Q: What does r²SCAN shifted to the HSE06 gap give for Li2NpZrO6 (R3)?
A: The direct absorption onset at α = 1 μm⁻¹ is 4.55 eV, the calculated E_onset − Eg is 0.65 eV, the direct absorption onset at α = 10 μm⁻¹ is 4.76 eV, the α at 589 nm (direct transitions only) is 0.00 per μm and the ideal solar cell efficiency for a 0.5 μm thick absorber with direct absorption only is 0.0 %.

Q: What does r2SCAN give for TiVCu4In2 (P4/mmm)?
A: The electric field gradient Vzz at Ti is -0.16 ×10²¹ V/m², the asymmetry parameter of the electric field gradient at Ti is 0.66, the abs(CQ) for Ti is 0.953 MHz, the position of the highest-frequency peak in the titanium NQR spectrum is 0.195 MHz, the electric field gradient Vzz at V is 1.11 ×10²¹ V/m² and the asymmetry parameter of the electric field gradient at V is 0.95.

Q: What does r²SCAN+rVV10 give for Cl6KNbRb (P-31c)?
A: The onset of opposite-spin states below the top of the valence band is 2.48 eV and the energy separation between the spin-up and spin-down conduction band minima is 0.44 eV.

Q: What does r2SCAN give for IrRhSnZn (F-43m)?
A: The L* is 75, the CIE a* is -4, the CIELAB b* is 4 and the C*ab is 6.